AlMo2Nb [Ama2] by DFT (PBEsol) → shear modulus (VRH average) 113.0 GPa, VRH Young's modulus 288.7 GPa, polycrystalline Poisson's ratio ν (Hill average) 0.278
LiHS [Pmc21], Mn substituting for Li, 25% Mn by DFT (PBE) → total magnetic moment per cell 4 μB, maximum atom-resolved spin moment 3.567 μB
Rh3MoZr2 [R-3m], hafnium dopant on a zirconium site, -1.5% biaxial strain in the (0001) plane (cubic {111}), 1 in 8 substituted by DFT (PBE) → unit-cell parameter a 5.265 Å, cell length c 12.55 Å, average bond length at the dopant site (16 nearest neighbors) 3.088 Å, change in average atomic volume -0.084 %
anatase-type zirconium(IV) oxide, (110) slab, 7.1-Å-thick slab by DFT (PBE) → ionization potential (IP) 5.90 eV